Task: estimate the PBEsol ΔSCF on r2SCAN+rVV10 geometries result for a C atom (in C5H8O2; bonded to 2 C and O) of reacted acetylacetone (enol) (turned into C6H11O2 (with CH3 from the slab, on Si)) on amorphous SiO2 with 2.1 OSiMe3 and 2.1 OH per nm² (coverage 0.69 per nm²) (remark: not checked against measurements; one small patch, and a learned potential made the glass; the surface is metastable, as it has a lower form; other products may be lower).
Answer: C 1s binding energy shift vs. gas-phase acetylacetone (reference C bonded to O and 2 C, bond lengths to non-H atoms 1.31, 1.38 and 1.49 Å) -1.83 eV

Q: What does harmonic transition-state theory on optB88-vdW//rev-vdW-DF2 give for cleavage of fluorine from surface-bound SiF2N(CH3)2, with SiFN(CH3)2 and F both staying adsorbed, on Mo5Si3(110) terminated by silicon (remark: the same calculation in rev-vdW-DF2 missed its lab check on barriers)?
A: The log10 of the rate constant of the forward reaction in s⁻¹ at 200 °C is 5.2, the log10 of the rate constant of the forward reaction in s⁻¹ at 300 °C is 6.8, the log10 of the rate constant of the forward reaction in s⁻¹ at 400 °C is 7.9 and the lg(k_rev/s⁻¹) at 300 °C, site-normalised, unit coverages is 9.0.

Task: estimate the rev-vdW-DF2 result for an ordered monolayer of the sulfonic acid C10H5F17O3S (R-SO3H → RSO3* + H*, R = 1H,1H,2H,2H-perfluorodecyl, H* on a surface anion) on α-Al2O3 (surface orientation (1-102), no adsorbates) (coverage 3.08 molecules nm⁻², 3 per surface cell) (remark: not checked against measurements).
Answer: per-molecule reaction energy ΔE_r (from the uncoated surface and gaseous reactant, ΔE_r < 0 favorable) -3.94 eV and SAM formation energy per area vs the unfunctionalized surface and gas-phase precursor (favorable when negative) -12.1 eV/nm²

Q: What does RPBE ΔSCF on r2SCAN+rVV10 geometries give for a surface Ta atom (bonded to 10 Ta, and to Si of the adsorbate; level with the adsorbate-free surface's top heavy atom) beside reacted SiH3(NiPr2) (split into C6H14NSi (on Ta) and 3 × H (on Ta)) on clean (110) surface of tantalum (areal coverage of 0.81 per square nanometer) (remark: its lab check passed, but had no case like this; other products may be lower)?
A: The E_B(Ta 4f7/2) (E_F = 0, calibrated to one experimental line) is 21.66 eV and the E_B(Ta 4f7/2) − E_B(substrate Ta 4f7/2) is 0.10 eV.

Task: estimate the ωB97X-D3(BJ) result for TaH2(CH3)Cl2 + SiH4 → TaH3Cl2 + SiH3CH3 (gas-phase ligand exchange).
Answer: Ta–C bond distance (reacting bond, first reactant) 2.12 Å, MBO of the reacting Ta–C bond in reactant 1 1.11, first reactant's Hirshfeld charge on tantalum 0.59 e, Si–H bond length (reacting bond, second reactant) 1.48 Å, Si-H Mayer BO (reacting bond, reactant 2) 0.96 and Hirshfeld charge on Si in the second reactant 0.29 e

Q: What does r2SCAN on HSE06 geometries give for the (Li_{Mg}–Li_{Mg}) defect complex in rock-salt magnesium oxide (charge state -1, total spin 1/2, approximate point group C2v) (remark: HSE06, which gave the structure, may spread the hole too far)?
A: The total spin population on the Li atoms is 0.00 electrons, the total spin population on the Mg atoms is -0.02 electrons and the total spin population on the O atoms is 1.02 electrons.

Q: What does r2SCAN+rVV10 give for the band of the wag of NH2 bonded to Hf and Si (the lower in wavenumber of 2 such; one mode per cell) at the reacting site before the step N-HfCl(NH2)2* + NH3 → N-Hf(NH2)3* + HCl (earlier: HfCl4 binds at N-H and loses Cl as HCl, then NH3 replaces the grafted group's Cl with NH2, releasing HCl (twice)) on (0001) face of beta-Si3N4 carrying 6.0 NH2 sites and 6.0 NH sites per nm² (cell area 1.5 nm²) (remark: such values missed their lab check in r2SCAN+rVV10)?
A: The band position (harmonic approximation) is 834 1/cm and the harmonic freq. (deuterated, H → D) is 655 1/cm.

Task: estimate the HSE06-D3//r2SCAN+rVV10 result for adsorbed RuO4 on the hydroxylated (001) surface of monoclinic HfO2, with 7.6 bridging OH groups per nm² (adsorbed as the whole molecule, 0.95 per square nanometre) (remark: not checked against measurements).
Answer: E_ads (negative for stable adsorption) -0.69 eV

Task: estimate the r2SCAN ΔSCF result for a Ga atom (with a share of the trapped electrons; neighbours O at 1.87, 1.89 and 1.93 Å; nearest metal In at 2.69 Å; 1.6 Å from the defect) at an O vacancy (charge 0; the missing O was bonded to 1 In and 2 Ga; nearest metals Ga at 1.6 Å, In at 1.7 Å, Ga at 2.8 Å, Ga at 3.2 Å and Ga at 3.6 Å) in amorphous In-Ga-Zn oxide (In:Ga:Zn = 2:3:1) (remark: not checked against measurements; a learned potential made the glass; includes a lasting rearrangement of the glass).
Answer: gallium 2p core-level binding energy minus its mean value in the film without defects -0.30 eV

Task: estimate the LDA on r2SCAN+rVV10 geometries result for a Pca2_1 Hf0.5Zr0.5O2(001) ferroelectric capacitor with RuAl(110) top and bottom electrodes in short circuit (8 cation planes thick, ordered alloy, CsCl-type RuAl strained to fit the film, abrupt single-domain model, polarization counted from cubic fluorite, with 1/2 H added for each outermost cation at its top interface, at the bottom electrode) (remark: the same calculation in r2SCAN+rVV10 missed its lab check; includes any change in the interface's bonding).
Answer: Δφ_Bn on switching P from pointing toward the electrode to pointing away from it -0.08 eV

Task: estimate the r2SCAN on HSE06 geometries result for the Ta_{Si} defect in zinc-blende Si0.5Ge0.5 [F-43m] (an ordered alloy, charge -1, spin 1, about Td symmetry, nucleus: Ta with 4 Ge at 2.52 Å, part of the defect and with the most spin) (remark: transition-metal guests' couplings missed their lab check; the orbital term is left out, and may be large; the isotropic part lacks core polarization; in a test radical the isotropic part was over 25% off the all-electron value).
Answer: axial component b of the ¹⁸¹Ta hyperfine tensor (A∥ = A_iso + 2b) 0.00 MHz

Task: estimate the r2SCAN+rVV10 result for a shorted FeCAP made of (001)-oriented Pca21 Hf0.5Zr0.5O2 and (111)-oriented, titanium-terminated TiN electrodes (8 cation planes thick, ordered alloy, rock-salt TiN strained to fit the film, abrupt single-domain model, polarization counted from cubic fluorite, with 1/6 O removed for each outermost cation at its top interface) (remark: not checked against measurements; a band edge is near the Fermi level in r2SCAN+rVV10, so carriers may spill into the film; electrons in the film probably pin an interface's barrier; such voltages were far off in lab checks, mostly with the wrong sign).
Answer: internal bias voltage at zero displacement field (top minus bottom electron barrier height) -0.01 V

Q: What does rev-vdW-DF2//r2SCAN+rVV10 give for the reaction SnH2* → SnH* + H* (decomposition of an adsorbed fragment; the group's H moves to a surface Ge atom that is two bonds from its site) bridging the two atoms of one dimer (Ge and Ge) on clean Ge(001)-(2×1) apart from the reaction site (2.56 nm² surface cell) (remark: not checked against measurements)?
A: The energy of reaction is -1.04 eV.

Q: What does rev-vdW-DF2 give for SiH3SiHSiH3 adsorbed on Co/Si-terminated CoSi(100) precovered with 4.3 PF3 per nm² (1.17 nm² cell) (remark: an adsorbate has partly split)?
A: The Bader net charge Q_ads is 0.08 e, the adsorption-induced work function shift Δφ is -0.40 eV and the highest harmonic wavenumber of the adsorbate is 2223 1/cm.

Task: estimate the HSE06 on r2SCAN geometries result for an H atom (neighbours Ga at 1.74 Å (which has 4 O), In at 1.95 Å (5 O), In at 2.45 Å (5 O); nearest O at 2.33 and 2.41 Å) at interstitial H (charge -1; as H on metal; nearest metals Ga at 1.7 Å, In at 1.9 Å, In at 2.4 Å, Ga at 2.9 Å and Ga at 3.4 Å) in amorphous indium gallium oxide with an atomic In:Ga ratio of 1:2 (remark: such values missed their lab check, which had only other elements; a learned potential made the glass; usually not the lowest form at this charge).
Answer: ²H QCC (C_Q) -0.041 MHz and quadrupolar asymmetry parameter η_Q 0.58

Task: estimate the r2SCAN+rVV10 with HSE06 band edges result for the K_{Mo} defect in 2H-molybdenum diselenide (remark: such peaks were too low in GaN).
Answer: emission peak energy for radiative hole capture in charge state -2 0.82 eV

Q: What does LC-ωPBE-D3(BJ)/SMD//B3LYP-D4 give for the aqueous-phase reaction of Si(OH)3-OH with water that breaks the Si–O bond (pure water, 2 explicit water molecules added, via the associative pathway) (remark: this method missed its lab check)?
A: The ΔG‡(25 °C, largest rise from reactants or any earlier minimum) is 96.7 kJ mol⁻¹ and the decadic logarithm of the Eyring–Polanyi rate per bond in s⁻¹ at 25 °C in neat water is -4.2.

Task: estimate the DFT-r2SCAN result for a Ga atom (bonded to 4 O; to 5 O without the defect; 3.21 Å from the defect) at an O vacancy (charge +2; the missing O was bonded to 2 In, 1 Ga and 1 Zn; nearest metals Zn at 2.2 Å, In at 2.3 Å, In at 2.3 Å, Ga at 2.9 Å and Ga at 3.2 Å) in a-In–Ga–Zn–O with cation ratio In:Ga:Zn = 1:3:2 (remark: such values missed their lab check; a learned potential made the glass).
Answer: ⁷¹Ga quadrupole coupling constant (C_Q) 12.2 MHz and quadrupolar asymmetry parameter η_Q 0.39

Q: What does RPBE//rev-vdW-DF2 give for the elementary step H2* → 2 H* on the Al-terminated (110) surface of Al3Ta bearing 17.2 preadsorbed Al per nm² (surface cell area 1.4 nm²) (remark: a stray imaginary mode, so a lower structure may lie near)?
A: The activation energy from the adsorbed reactant is 1.31 eV.

Q: What does r2SCAN+rVV10 give for a free-standing wurtzite (P6_3mc) AlN(0001) slab with 7 cation layers (2×2 supercell, 3 × (OH⁻ on the +P face, H⁺ on the −P face), 1 Sc_Al per 33 Å² cell in the middle layers) (remark: not checked against measurements; sensitive to the arrangement of H; the k-mesh can miss a band edge)?
A: The ionisation potential at the positive polar surface is 5.38 eV, the ionization potential (IP) of the negative polar face is 3.58 eV, the E_vac − E_CBM at the positive polar face is 2.59 eV, the EA of the negatively polarized surface is 0.78 eV and the calculated electronic band gap (counting any surface states) is 2.79 eV.

Q: What does DFT-r2SCAN give for the Al_Ru + B_i defect complex in ruthenium (Ru) [P63/mmc] (periodic simulation cell of 96 sites)?
A: The pair separation r(Al–B) for the most stable structure identified is 3.31 Å.

Task: estimate the DFT-r2SCAN result for an O atom (bonded to 2 In and 2 Zn at 1.98 to 2.33 Å) in a-In–Ga–Zn–O with cation ratio In:Ga:Zn = 5:1:6 (defect-free, melt-quenched sample 5) (remark: such values missed their lab check; a learned potential made the glass).
Answer: NQCC C_Q for ¹⁷O 1.78 MHz and quadrupolar asymmetry parameter η_Q 0.69

Task: estimate the DFT-r2SCAN result for Zn2SnO4 (P4122) with 3.12% Cl substitution for O (1.5×10²¹ cm⁻³) (neutral periodic dopants (3 Zn, 1 Sn neighbours), undoped r2SCAN lattice, 1 site symmetry, no spin-orbit) (remark: the same calculation in HSE06 missed its lab check).
Answer: calculated band gap change of the undoped host at the same electron concentration in a jellium background -0.021 eV, blue shift of the absorption edge of the undoped host at the same electron concentration in jellium 1.362 eV, Drude effective mass of the pure host with as many conduction electrons on a homogeneous positive background 0.469 m_0 and bare free-carrier plasmon energy of the impurity-free host with the same number of added electrons in jellium 2.13 eV

Q: What does DFT-r2SCAN give for the 13 O atoms (those within 4 Å of the defect) at an O vacancy (charge 0; the missing O was bonded to 2 In and 2 Ga; nearest metals In at 1.8 Å, Ga at 1.8 Å, In at 2.1 Å, Ga at 2.3 Å and Ga at 3.7 Å) in amorphous In-Ga oxide (In:Ga = 2:1) (remark: not checked against measurements; a learned potential made the glass)?
A: The mean O 1s binding energy shift in the initial-state approximation, relative to the same atoms without the defect is 0.04 eV.